We ran r2SCAN on HSE06 geometries on Lu on Hf's site next to Zr on Hf's site in monoclinic HfO2 (P21/c) (charge 0, spin 1/2, about C1 symmetry, nucleus: Lu with 7 O at 2.14 to 2.33 Å, part of the defect, 2.25 Å from the atom with the most spin) and found that its net spin within the atom's Voronoi cell is 0.009 electrons.
We ran PBEsol on C diffusion along the Cu(111)/N-terminated TiN(111) coincidence interface (4:3 coincidence cell, rotation angle 30°, TiN strained by -2.4% and -2.4%) (remark: the same calculation in r2SCAN missed its lab check; an idealized interface) and found that its segregation energy from the Cu lattice interior, most stable bulk site as reference (negative = stable segregation) is -0.15 eV.
We ran rev-vdW-DF2 on PF₃-precovered Rh(111) (3.0 PF₃ per nm²) with adsorbed HI (lateral cell area: 1.01 nm²) and found that its shortest interfacial I–Rh bond, adsorbate I to surface Rh is 2.65 Å and its iodine–hydrogen bond length in the adsorbate is 1.69 Å.
We ran r2SCAN on diamond-cubic Si (Fd-3m) with 3.12% of its atoms replaced by S (1.5×10²¹ cm⁻³) (neutral dopants in a periodic supercell, undoped r2SCAN lattice parameters) and found that its mean lattice strain Δa/a on cell relaxation is -0.064 % and its ratio of linear lattice strain to dopant concentration, ε/N is -0.41 Å³.
We ran HSE06 on r2SCAN geometries on SiGe (space group F-43m) doped with Be to 1.5×10²¹ cm⁻³ (6.25% substitution of Si) (long-range-ordered alloy, regularly spaced neutral dopants, constrained to the pristine r2SCAN cell, no SO coupling) (remark: not checked against measurements) and found that its scattering potential of the dopant for valence band holes (product of cell volume and r.m.s. matrix element, wave vector change 0.80 Å⁻¹, 0.36 eV from the band edge) is 120 eV Å³.
We ran harmonic transition-state theory on rev-vdW-DF2 on the reaction CH₃CH(CH₃)OH* → CH₃CH(CH₂)OH* + H* on Ir(111) precovered with 1.9 hfac per nm² (1.61 nm² cell, hfac: hexafluoroacetylacetonate) (remark: this method missed its lab check on clean surfaces' barriers; any barrier to entering the layer is left out; may be too fast, as any rise to the separated fragments isn't counted) and found that its log₁₀ of the reaction probability per gas-surface collision at 300 °C, without blocking by the layer is -1.5.
When an ordered monolayer of the phosphonic acid C6H6F9O3P (R-PO(OH)2 → RPO3H* + H*, R = 1H,1H,2H,2H-perfluorohexyl, H* on a surface anion) on bare (1̄11) surface of the monoclinic polymorph of ZrO₂ (grafting density 2.25 molecules/nm², 1 per simulation cell) is calculated with optB88-vdW on rev-vdW-DF2 geometries (remark: not checked against measurements; protons moved, so the layer isn't quite the equation's product), the SAM formation energy per molecule vs the unfunctionalized surface and gas-phase precursor (negative if exothermic) is -4.16 eV.
When W5Si3 (I4/mcm) (W5Si3-type structure, in shear on (010) along [001], other stresses relaxed) is calculated with r2SCAN, the bond distance r_W–Si (bond with the largest elongation, shear strain 17.5%) is 3.124 Å, the bond distance r_W–Si (bond with the largest elongation, shear strain 21%) is 3.218 Å, the bond distance r_W–Si (bond with the largest elongation, shear strain 22.6%) is 3.270 Å, the bond distance r_W–Si (bond with the largest elongation, shear strain 24.5%) is 3.321 Å and the bond distance r_W–Si (bond with the largest elongation, shear strain 28%) is 3.414 Å.